With r2SCAN meta-GGA, we obtain for ThSi2-type erbium disilicide an elastic stiffness C11 of 143 GPa, an elastic stiffness C12 of 84.5 GPa, an elastic stiffness C13 of 72.6 GPa, an elastic stiffness C33 of 121 GPa, an elastic stiffness C44 of 23.4 GPa and an elastic stiffness C66 of 75.2 GPa.

With HSE06 hybrid DFT, we obtain for SrNi2O4 in #11 a calculated E_g (direct) of 2.17 eV.

Calculations on Pd6AuIn5 in #71 with r2SCAN meta-GGA yield a ρλ along the worst axis of 10.9 ×10⁻¹⁶ Ω m².

With r2SCAN+rVV10, we obtain for La4SnBiSe2 in P2/m a volume-normalised absorption cross-section of a small spherical particle in water over 400–700 nm of 14 μm²/μm³ and a volume-normalised absorption cross-section of a small spherical particle in water over 700–1350 nm of 7.0 μm²/μm³.

With r2SCAN+rVV10, we obtain for Ba2SrIn2Bi4 in #12 an average interband ε₂ between 800 and 2500 nm of 9.2.

With r2SCAN meta-GGA, we obtain for UPuRuPd in #216 a first-neighbor distance r(Pu–Pd) of 2.82 angstrom, a first-neighbor distance r(U–Pu) of 2.82 angstrom and a first-neighbor distance r(U–Ru) of 2.82 angstrom.

With r2SCAN meta-GGA, we obtain for ZrTi4Zn in #123 a B_0 of 110 GPa.

Calculations on MgIrGe in Pnma with r2SCAN meta-GGA yield a volume-normalised absorption cross-section of a small spherical particle in water over 400–700 nm of 16 μm²/μm³ and a volume-normalised absorption cross-section of a small spherical particle in water over 700–1350 nm of 6.2 μm²/μm³.